{"compound": "amorphous SiO₂ with 4.1 Si-CH₃ groups/nm²", "system": "C atom (in C4F5; bonded to F and 2 C) of reacted hexafluorobutadiene (split into C5H3F5 (with CH3 from the slab, with no bond to the surface) and F (on Si)), surface coverage 0.69 nm⁻²", "method": "PBEsol ΔSCF on r²SCAN+rVV10 geometries", "remark": "not checked against measurements; one small patch, and a learned potential made the glass; other products may be lower", "core-level C 1s binding-energy shift (relative to C bonded to 2 C and F in gaseous C4F6) [eV]": -0.51}
{"compound": "(2×2)-O/Ru(0001) (0.25 ML, hcp hollow)", "system": "C atom (bonded to 3 H and C) of intact adsorbed acetic acid, surface coverage 0.99 nm⁻²", "method": "r²SCAN ΔSCF on r²SCAN+rVV10 geometries", "remark": "not checked against measurements; the hole is probably overscreened in this small cell", "work-function-corrected C 1s BE shift (adsorbate-free surface Φ added) relative to C bonded to 3 H and C in gas-phase AcOH [eV]": -0.67, "final-state part of ΔBE(C 1s) vs. C bonded to 3 H and C in AcOH(g) (work function Φ of the adsorbate-free surface added) [eV]": -1.65}
{"compound": "amorphous Al2O3 with 7.2 OH per nm²", "system": "C atom (in C2H4O; bonded to 3 H and C) of reacted MeCHO (bonded to the surface, from which H2O came loose), coverage 0.90 per nm²", "method": "HSE06 ΔSCF on r²SCAN+rVV10 geometries", "remark": "not checked against measurements; one small patch, and a learned potential made the glass; the surface is metastable, as it has a lower form; other products may be lower", "core-level C 1s binding-energy shift (relative to C bonded to 3 H and C in gaseous MeCHO) [eV]": -1.65}
{"compound": "amorphous HfO2 with 6.7 F per nm²", "system": "C atom (bonded to 3 H and Si; one of 3 alike) of intact adsorbed SiMe3(NMe2), coverage 0.84 per nm²", "method": "r²SCAN ΔSCF on r²SCAN+rVV10 geometries", "remark": "not checked against measurements; one small patch, and a learned potential made the glass; the surface is metastable, as it has a lower form", "C 1s core-level shift relative to C bonded to 3 H and one Si in gas-phase SiMe3(NMe2) [eV]": 0.55, "ΔBE_initial(C 1s) vs. C bonded to 3 H and Si in SiMe3(NMe2)(g) [eV]": 1.37, "final-state (relaxation) part of the C 1s binding-energy shift vs C bound to 3 H and one Si in gaseous (dimethylamino)trimethylsilane [eV]": -0.82}